Q: What does hybrid DFT (HSE06) give for the (110) surface of Al₂CO (I4̄2d) (9.4-Å-thick slab)?
A: The conduction band minimum below the vacuum level is 3.36 eV.

Task: estimate the r2SCAN+rVV10 result for the (112̄0) surface of Ga₃BN₃P (P3m1) (4.8-Å-thick slab).
Answer: conduction band minimum below the vacuum level 4.20 eV

Task: estimate the DFT (r2SCAN) result for the (112̄0) surface of In₄NP₃ (P3m1) (4.0-Å-thick slab).
Answer: conduction band minimum below the vacuum level 3.51 eV

Q: What does DFT-PBEsol give for a (001) surface slab of CsAgCl₂ (with a thickness of about 11 Å)?
A: The conduction band minimum below the vacuum level is 2.74 eV.

Task: estimate the r2SCAN+rVV10 result for the (100) surface of Ga5As2Sb3 (I-4m2) (8.4 Å film).
Answer: conduction band minimum below the vacuum level 4.03 eV

Task: estimate the DFT (r2SCAN) result for the (112̄0) surface of YCu₃P₂ (P3̄m1) (3.9-Å-thick slab).
Answer: conduction band minimum below the vacuum level 3.96 eV

Q: What does r2SCAN+rVV10+SOC give for the (112̄0) surface of Zn₃S₂Te (P3m1) (7.9-Å-thick slab)?
A: The conduction band minimum below the vacuum level is 3.49 eV.

Q: What does BEEF-vdW give for a tellurium dopant on a sulfur site (Te_S) (site 1 of 3) in a sheet of ordered HfPtS₁.₅Se₂.₅ (on 1 of 9 sublattice sites)?
A: The conduction band minimum below the vacuum level is 5.18 eV.

Q: What does DFT (r2SCAN) give for the (100) surface of Pb5SSe3Te (I4mm) (6.5 Å film)?
A: The conduction band minimum below the vacuum level is 3.88 eV.

Task: estimate the LAK result for the (110) surface of MgLa₂O₄ (Cmce) (5.0-Å-thick slab).
Answer: conduction band minimum below the vacuum level 1.41 eV

Task: estimate the DFT-PBEsol result for the (001) surface of ScPdP (Pnma) (3.7 Å film).
Answer: conduction band minimum below the vacuum level 3.50 eV

Task: estimate the DFT-PBEsol result for the (101̄0) surface of Ge₅Si (P6̄2m) (11.9 Å film with H-terminated surfaces).
Answer: conduction band minimum below the vacuum level 3.57 eV

Q: What does DFT-PBEsol give for the (111) surface of Ba₂MgH₆ (Fm3̄m) (13.8-Å-thick slab)?
A: The conduction band minimum below the vacuum level is 1.17 eV.

Task: estimate the vdW-DF3-opt2 result for the (100) surface of Sc₄GeO₈ (C2/m) (5.0-Å-thick slab).
Answer: conduction band minimum below the vacuum level 3.75 eV

Task: estimate the DFT-PBEsol result for the (110) surface of WAlO₄ (C2/m) (4.8-Å-thick slab).
Answer: conduction band minimum below the vacuum level 4.01 eV

Task: estimate the HISS result for the (100) surface of MgTl₂SiTe₄ (I4̄2m) (12.5-Å-thick slab).
Answer: conduction band minimum below the vacuum level 4.66 eV

Task: estimate the DFT-PBEsol result for the (110) surface of BaCrO₄ (I4₁/amd) (8.3-Å-thick slab).
Answer: conduction band minimum below the vacuum level 4.37 eV

Q: What does hybrid DFT (HSE06) give for the (010) surface of CrMnSb2O8 (Cmmm) (9.9 Å film) (remark: not the ground state)?
A: The conduction band minimum below the vacuum level is 5.51 eV.

Task: estimate the TASK result for a two-dimensional structure of ordered MoS₁.₅Te₀.₅ (Pmc2₁) (2 monolayers) (remark: doubtful).
Answer: conduction band minimum below the vacuum level 5.64 eV

Q: What does HSEsol give for the (010) surface of ordered In₀.₅Al₀.₅P₀.₂₅Sb₀.₇₅ (Cm) (10.9-Å-thick slab)?
A: The conduction band minimum below the vacuum level is 4.07 eV.

Task: estimate the HISS result for a two-dimensional structure of InSb₃STe₅ (Cm) (2 monolayers) (remark: doubtful).
Answer: conduction band minimum below the vacuum level 4.71 eV

Q: What does r2SCAN+rVV10 give for a sheet of ZrTeS4 (P2/m) (4 layers)?
A: The conduction band minimum below the vacuum level is 4.88 eV.

Q: What does r2SCAN+D3(BJ) give for a sheet of Hf3ZrTiSe10 (Cm) (2 layers)?
A: The conduction band minimum below the vacuum level is 5.35 eV.

Task: estimate the hybrid DFT (HSE06) result for the (010) surface of Ag₂SnSSe₂ (Cmc2₁) (10.9-Å-thick slab).
Answer: conduction band minimum below the vacuum level 4.55 eV